We ran r2SCAN meta-GGA on Nb2CoNiSi2 (niobium cobalt nickel silicide) [R-3m, #166] (remark: doubtful) and found that its density of states within about 0.2 eV of the Fermi level is 0.387 states/eV per atom.

We ran vdW-DF-cx on Si3C2Ge [I-4m2] (-4.5% biaxial strain in the (001) plane) and found that its density of states within about 0.2 eV of the Fermi level is 0.275 states/eV per atom.

We ran DFT (PBE) on AsSb3 [Cm, #8] (remark: doubtful) and found that its density of states within about 0.2 eV of the Fermi level is 0.089 states/eV per atom.

We ran DFT (PBEsol) on bcc Cs (-2.4% [001] uniaxial strain, lateral dimensions fixed) and found that its density of states within about 0.2 eV of the Fermi level is 1.281 states/eV per atom and its mean Fermi velocity is 5.269 10⁵ m/s.

We ran r2SCAN meta-GGA on FeB-type LaSi and found that its density of states within about 0.2 eV of the Fermi level is 0.828 states/eV per atom.

We ran DFT (PBEsol) on face-centered cubic Cu (+2.4% uniaxial deformation along [111]) and found that its density of states within about 0.2 eV of the Fermi level is 0.299 states/eV per atom, its mean Fermi velocity is 10.84 10⁵ m/s and its energy relative to the unstrained cell is 3.195 meV/atom.

We ran DFT (PBE) on PtNiGe (platinum nickel germanide) [I-4m2, #119] (-2.25% (001) biaxial strain, out-of-plane dimension fixed) and found that its density of states within about 0.2 eV of the Fermi level is 0.314 states/eV per atom, its mean Fermi velocity is 8.594 10⁵ m/s, its energy relative to the unstrained cell is 19.27 meV/atom and its mean in-plane stress, positive in tension is -9.134 GPa.

We ran DFT-LDA on YTaP2Cl2 [P-6m2, #187] (remark: doubtful) and found that its density of states within about 0.2 eV of the Fermi level is 0.671 states/eV per atom.

We ran DFT (PBEsol) on Si3C [R3m, #160] and found that its density of states within about 0.2 eV of the Fermi level is 0.230 states/eV per atom and its mean Fermi velocity is 8.258 10⁵ m/s.

We ran PBE+D3(BJ) on NbS2 (niobium sulfide) [P63/mmc, #194] and found that its density of states within about 0.2 eV of the Fermi level is 0.854 states/eV per atom.

When the Li-Ag-Al compound Li2AgAl [F-43m, #216] is calculated with SCAN, the density of states within about 0.2 eV of the Fermi level is 0.302 states/eV per atom and the mean Fermi velocity is 10.51 10⁵ m/s.

We ran DFT (PBE) on Mo2RhCoAl4 [R-3m] (at 12 GPa) and found that its density of states within about 0.2 eV of the Fermi level is 1.175 states/eV per atom and its largest spin moment on one atom is 0.884 μB.

When InSbO2 [R-3m, #166] (same cell size and shape as InNbO2) is calculated with DFT (PBEsol) (remark: doubtful), the density of states within about 0.2 eV of the Fermi level is 0.203 states/eV per atom and the mean Fermi velocity is 3.919 10⁵ m/s.

We ran LAK on CrZrCN [P4/mmm, #123] and found that its density of states within about 0.2 eV of the Fermi level is 0.220 states/eV per atom, its mean Fermi velocity is 6.347 10⁵ m/s, its spin polarisation near the Fermi level is 36.94 % and its largest spin moment on one atom is 2.606 μB.

When RuNi [P4/mmm] is calculated with BLYP, the density of states within about 0.2 eV of the Fermi level is 1.327 states/eV per atom and the mean Fermi velocity is 3.874 10⁵ m/s.

We ran DFT (PBE) on YZrS2 (yttrium zirconium sulfide) [R-3m, #166] (P = 12 GPa) and found that its density of states within about 0.2 eV of the Fermi level is 0.429 states/eV per atom and its mean Fermi velocity is 7.916 10⁵ m/s.